RuI3 adsorbed on Ru/Si-terminated CsCl-type RuSi(110)
functional: rev-vdW-DF2
ΔE_ZPE,ads: 0.03 eV
adsorbate net charge from Bader charge analysis: -0.87 e
ΔΦ upon adsorption (1 adsorbate per 0.97 nm²): -0.33 eV
highest unscaled harmonic adsorbate frequency ω_max: 206 cm⁻¹

amorphous Si₃N₄ surface with 4.3 NH₂ and 4.3 NH groups per nm², surface Si atom (bonded to 4 N; 3.6 Å below the adsorbate-free surface's top heavy atom) beside intact adsorbed Ti(NMe2)4, coverage 0.86 per nm²
functional: PBEsol ΔSCF on r²SCAN+rVV10 geometries
remark: its lab check passed, but had no case like this; one small patch, and a learned potential made the glass; the surface is metastable, as it has a lower form; partly dissociated, with a bond stretched by over 18%; a bond of the surface opens
Si 2p3/2 core-electron binding energy (CEBE) from the adsorbate-free substrate's vacuum level on a scale anchored to one measured line: 105.18 eV
ΔEB(Si 2p3/2) relative to the substrate line: 0.07 eV

ZrCl₄ (solid), chain structure, space group P2/c, 2 formula units per primitive cell
functional: rev-vdW-DF2
calculated density: 2.818 g/cm^3
lattice parameter along the unique axis: 7.379 Å
lowest optical phonon frequency at q = 0: 43 cm⁻¹

dissociative electron attachment to gas-phase AlOF yielding O⁻ and AlF
functional: B2GP-PLYP-D3(BJ)//ωB97X-D3(BJ)
remark: not checked against measurements
thermodynamic threshold (T = 0 K): 2.82 eV